At the r2SCAN level, a (100)-oriented Gd7Rh17 surface (P-43m) shows a surface formation energy of 1.80 J/m2.

According to PBEsol, the (001) surface of RhPt2Hg2Ga2 (I4/mmm) has a surface formation energy of 0.57 J/m2.

According to r2SCAN, a (001)-oriented LiC5 surface (Cmmm) has a surface formation energy of 0.44 J/m2.

According to r2SCAN, a (10-1)-oriented Hf2TiNbC4 surface (P2/m) has a surface formation energy of 1.71 J/m2.

At the r2SCAN level, a (11-22)-oriented LaGeAsO6 surface (P312) shows a surface formation energy of 1.05 J/m2.

According to r2SCAN, a (11-2)-oriented SnSi2O6 surface (C2/c) (remark: may be polar) has a surface formation energy of 1.49 J/m2.

According to r2SCAN+rVV10, a (0001)-oriented SnNbS2 surface (R-3m) has a surface formation energy of 0.51 J/m2.

At the r2SCAN+rVV10 level, a (012)-oriented Cs2MgTiO4 surface (Pca2_1) (remark: may be polar) shows a surface formation energy of 0.76 J/m2.

According to r2SCAN, a (10-14)-oriented KScSe2 surface (R-3m) has a surface formation energy of 0.33 J/m2.

According to r2SCAN, a (110)-oriented Cs3BiS4 surface (Pnma) has a surface formation energy of 0.17 J/m2.

According to r2SCAN, the (310) surface of ZrGeO4 (I41/amd) has a surface formation energy of 1.17 J/m2.

According to r2SCAN, the (310) surface of SiC (Cmc21) has a surface formation energy of 2.27 J/m2. Measurements on SiC (hexagonal, P63mc) find a mean surface energy of 3 J/m².

At the r2SCAN level, a (111)-oriented MnGaO3 surface (P-1) shows a surface formation energy of 1.17 J/m2.

According to PBEsol, a (111)-oriented A15 Mo3Al surface (Pm-3n) has a surface formation energy of 3.42 J/m2.

According to r2SCAN+rVV10, a (11-20)-oriented KXe34Cl surface (P-6m2) has a surface formation energy of 0.09 J/m2.

According to r2SCAN, a (100)-oriented Zr2NbGe2 surface (P4/mbm) has a surface formation energy of 2.13 J/m2.